Simulation summary

compound, space group, functional, result, experimental value
Ra4Fe2S4I5, I4/m, r2SCAN+rVV10, occupation n_3d per Fe atom 6.4; occupied Fe 3d band centre relative to the VBM -3.21 eV; occupation n_3p per S atom 5.1; occupied S 3p band centre relative to the VBM -2.61 eV; occupation n_5p per I atom 5.7; occupied I 5p band centre relative to the VBM -2.00 eV, -
Sc4Rh2PdCu, R-3m, DFT-r2SCAN, N_3d(EF) of Sc in states/(eV·Sc atom) 0.50; N_4d(EF) of Rh in states/(eV·Rh atom) 0.38; N_4d(EF) of Pd in states/(eV·Pd atom) 0.16; N_3d(EF) of Cu in states/(eV·Cu atom) 0.12, -
Y2CoAuAl4, Amm2, DFT-r2SCAN, N(EF) including spin-orbit coupling 0.40 per eV per atom, -
CoTi3Se6, R-3, DFT-r2SCAN, electric field gradient (EFG) Vzz at cobalt nuclei 1.70 ×10²¹ V/m²; EFG asymmetry (Co) 0.17; abs(CQ) for Co 17.3 MHz; highest NQR transition frequency for Co 3.70 MHz; electric field gradient (EFG) Vzz at selenium nuclei 5.62 ×10²¹ V/m²; EFG asymmetry (Se) 0.05, -
UPdGe, Pnma, DFT-r2SCAN, N(EF) including spin-orbit coupling 0.74 per eV per atom, -
Ag4InGa4, P42/nmc, DFT-r2SCAN, "plasma frequency ωp 5.71 eV; rms band velocity at the Fermi level 9.32 ×10⁵ m/s; ρ0λ product 14.5 ×10⁻¹⁶ Ω m²; ωp,min 4.73 eV; maximum plasma energy ħω_p 6.14 eV; ρ × λ (best axis) 12.9 ×10⁻¹⁶ Ω m²", -
Nb2O5 (diniobium pentoxide), P-1, r2SCAN+SOC, SOC-induced valence-band spin splitting 0.00 meV; α (VB spin splitting) 0.00 eV Å; conduction-band spin splitting Δc 0.00 meV; coefficient α of the linear-in-k spin splitting in the conduction band 0.00 eV Å, -
K2ZrBr2Cl4, C2/m, DFT-HSE06, theoretical minimum direct band gap 4.52 eV; theoretical Eg^SOC 4.37 eV; theoretical minimum direct band gap with spin-orbit coupling 4.37 eV, -
Fr2YInBr6, Fm-3m, r2SCAN+rVV10, mean Bader charge on francium atoms 0.89 e; mean Bader charge on yttrium atoms 2.07 e; mean Bader charge on indium atoms 0.75 e; mean Bader charge on bromine atoms -0.77 e, -
CuSO4 (cupric sulfate), P-42c, DFT-r2SCAN, E_hull 110 meV/atom; atomization energy per atom 4.14 eV per atom; mass per unit volume 3.45 g cm⁻³, "CuSO4 (Pnma): cohesive energy = 2385.2 kJ/mol (298.15 K, atomisation enthalpy at 298 K); CuSO4 (chalcocyanite, Pnma): density = 3.89 g/cm³ (calculated from the cell, X-ray cell)"
ZrPdPt4, C2/m, DFT-r2SCAN, real relative permittivity (n² − k²) at 633 nm -5.9; imaginary part of the dielectric constant at a wavelength of 633 nm 22, -
Gd2Tl, P63/mmc, DFT-r2SCAN, product of resistivity and electron mean free path along the least favourable axis 34.9 ×10⁻¹⁶ Ω m², -
SrAlTaO5, C2/c, DFT-r2SCAN, me* 1.40 m_e, -
Mg3Pd5, Cmmm, DFT-r2SCAN, N_4d(EF) of Pd in states/(eV·Pd atom) 0.18, -
Ru2MoAl, P4/mmm, DFT-r2SCAN, wavelength of the dip in R(λ) 440 nm; reflectance R(λ_dip) 55 %, -
Nd3MnBi5, P63/mcm, r2SCAN+rVV10, product of resistivity and electron mean free path along the least favourable axis 52.0 ×10⁻¹⁶ Ω m²; current spin polarization -28 %, -